Al5 Mg1 Sc4 (space group #123); r2SCAN; density of states within about 0.2 eV of the Fermi energy: 0.518 states/eV per atom
Al3 Co1 Hf1 Ni2 Zr2 (space group #38), (001)-plane biaxial strain: +1%; SOGGA; average volume per atom: 15.5 Å^3/atom
FeTi2Si2 (space group C2/m); r2SCAN; average volume per atom: 13.8 Å^3/atom
ZnHg3S2Se2 (space group Fmm2); HLE16 (remark: doubtful); mean high-frequency relative permittivity: 7.070; mean long-wavelength refractive index: 2.659
Cd1 Mg2 Te4 Zn1 (space group #6); SevenNet-l3i5 (machine-learned potential); average volume per atom: 33.7 Å^3/atom
CaCl2 (space group Pnma); HSE06; Voigt–Reuss–Hill shear modulus: 7.43 GPa; E_Hill: 18.61 GPa; ν_VRH: 0.253; isotropic aggregate VP: 3.338 km/s; transverse sound velocity vt of the polycrystalline aggregate: 1.920 km/s; θD from the mean sound velocity: 203.2 K
Fe6BSi2 (space group P-62m); PBEsol; transverse sound velocity vt of the polycrystalline aggregate: 3.720 km/s; θD from the mean sound velocity: 567.2 K
B5AlN4P2 (space group R3), -1% biaxial strain in the (0001) plane; LDA; electron effective mass: 0.72 m_0